Simulation summary

InSc2Te (space group P63/mmc, no. 194); r2SCAN; crystal density 5.384 g/cm³; mean NN distance 2.945 Å; cell length a 3.935 Å; c 15.29 Å; mean bond length between the Te site and its 6 nearest neighbours 2.920 Å
ordered Zr0.75Ti0.25S0.5Se1.5 (space group C2/m, no. 12); r²SCAN+D3(BJ); crystal density 4.947 g/cm³; mean NN distance 2.589 Å; cell length a 13.77 Å; lattice constant b 3.699 Å; c 12.82 Å; angle β between the conventional lattice vectors a and c 117.9 deg
UNa4O5 (space group I4/m, no. 87); r2SCAN; crystal density 5.242 g/cm³; mean NN distance 2.175 Å; cell length a 7.488 Å; c 4.633 Å; mean bond length between the Na site and its 6 nearest neighbours 2.427 Å [experiment: a = 7.557, c = 4.641 Å]
ScTiBr6 (space group R-3, no. 148); r2SCAN; crystal density 4.235 g/cm³; mean NN distance 2.596 Å; cell length a 6.590 Å; c 17.90 Å; mean bond length between the Sc site and its 6 nearest neighbours 2.659 Å
Sr2ScNbO6 (space group P4/mbm); HSE06; crystal density 5.160 g/cm³; mean NN distance 2.091 Å; cell length a 5.677 Å; c 8.172 Å
AlCr2N (space group P63/mmc, no. 194); r2SCAN; crystal density 5.202 g/cm³; mean NN distance 2.178 Å; cell length a 2.866 Å; c 13.01 Å; mean bond length between the Cr site and its 3 nearest neighbours 2.009 Å
RuLaCa2O6 (space group C2/m, no. 12); HSE06; crystal density 4.999 g/cm³; mean NN distance 2.073 Å; cell length a 9.801 Å; lattice constant b 5.822 Å; c 5.760 Å; angle β between the conventional lattice vectors a and c 122.7 deg
CdNi2Sc3 (space group P4/mmm, no. 123); r2SCAN; crystal density 5.722 g/cm³; mean NN distance 2.781 Å; cell length a 3.194 Å; c 10.37 Å; mean bond length between the Cd site and its 14 nearest neighbours 3.194 Å
ZrPbP2O8 (space group C2/m, no. 12); HSE06; crystal density 4.701 g/cm³; mean NN distance 1.655 Å; cell length a 8.479 Å; lattice constant b 5.344 Å; c 7.615 Å; angle β between the conventional lattice vectors a and c 90.89 deg
CrCaO2 (space group P4/mmm, no. 123); r2SCAN (remark: not the ground state); crystal density 4.220 g/cm³; mean NN distance 2.104 Å; cell length a 3.928 Å; c 3.164 Å; mean bond length between the Cr site and its 4 nearest neighbours 1.964 Å
Mg3Ir2Sc3 (space group P-62m, no. 189); r2SCAN; crystal density 6.222 g/cm³; mean NN distance 2.833 Å; cell length a 7.522 Å; c 3.226 Å; mean bond length between the Mg site and its 12 nearest neighbours 3.113 Å
Cd5Cu4Mn (space group P4/mmm, no. 123); PBEsol; crystal density 9.207 g/cm³; mean NN distance 2.725 Å; cell length a 3.081 Å; c 16.56 Å; mean bond length between the Cd site and its 12 nearest neighbours 2.851 Å
Rh2O3(II)-type Ga2O3; r2SCAN; crystal density 6.585 g/cm³; mean NN distance 1.941 Å; cell length a 7.363 Å; lattice constant b 5.011 Å; c 5.124 Å; shortest interatomic distance involving Ga 1.935 Å [experiment: Ga2O3 (α, corundum, R-3c): density 6.4666 g/cm³]
Zr2HfSiO8 (space group Pmmn, no. 59); r2SCAN; crystal density 6.290 g/cm³; mean NN distance 1.922 Å; cell length a 6.601 Å; lattice constant b 6.627 Å; c 6.240 Å; mean bond length between the Zr site and its 6 nearest neighbours 2.100 Å
Pd4Mo (space group I4/mmm, no. 139); r2SCAN; crystal density 11.59 g/cm³; mean NN distance 2.737 Å; cell length a 2.743 Å; c 19.87 Å; mean bond length between the Pd site and its 12 nearest neighbours 2.773 Å
Zn2Rh3Lu3Mg (space group Amm2, no. 38); r2SCAN; crystal density 9.874 g/cm³; mean NN distance 2.686 Å; cell length a 3.847 Å; lattice constant b 12.26 Å; c 7.053 Å; mean bond length between the Lu site and its 11 nearest neighbours 3.025 Å
Fe12Si5 (space group R32, no. 155); r2SCAN; crystal density 6.779 g/cm³; mean NN distance 2.316 Å; cell length a 6.631 Å; c 15.64 Å; d_avg (Fe site to first-shell neighbours) 2.614 Å
AlAg3Mn2 (space group P4mm, no. 99); PBEsol; crystal density 8.358 g/cm³; mean NN distance 2.702 Å; cell length a 2.834 Å; c 11.39 Å; mean bond length between the Ag site and its 10 nearest neighbours 2.813 Å
ordered SrInAs0.25P0.75 (space group Pm, no. 6); r2SCAN; crystal density 4.799 g/cm³; mean NN distance 2.778 Å; cell length a 7.540 Å; lattice constant b 4.819 Å; c 9.310 Å; angle β between the conventional lattice vectors a and c 90.42 deg
Ti2C (space group P-3m1, no. 164); r2SCAN; crystal density 4.491 g/cm³; mean NN distance 2.113 Å; cell length a 3.059 Å; c 4.915 Å; mean bond length between the Ti site and its 3 nearest neighbours 2.113 Å
Ni4Ir3RuGe4 (space group P3m1, no. 156); PBEsol; crystal density 12.89 g/cm³; mean NN distance 2.450 Å; cell length a 4.144 Å; c 10.42 Å; d_avg (Ir site to first-shell neighbours) 2.679 Å
CdI2-type HfS2; r²SCAN+D3(BJ); crystal density 6.054 g/cm³; mean NN distance 2.534 Å; cell length a 3.620 Å; c 5.864 Å; mean bond length between the S site and its 3 nearest neighbours 2.534 Å [experiment: density 6.03 g/cm³, a = 3.623 Å]
Hg5Be3S7Se (space group P3m1, no. 156); r2SCAN; crystal density 6.357 g/cm³; mean NN distance 2.315 Å; cell length a 3.873 Å; c 26.81 Å; mean bond length between the Be site and its 4 nearest neighbours 2.258 Å
Ba2GeSe2S2 (space group P21/m); HSE06; crystal density 4.519 g/cm³; mean NN distance 2.518 Å; cell length a 6.881 Å; lattice constant b 7.112 Å; c 9.036 Å; angle β between the conventional lattice vectors a and c 108.9 deg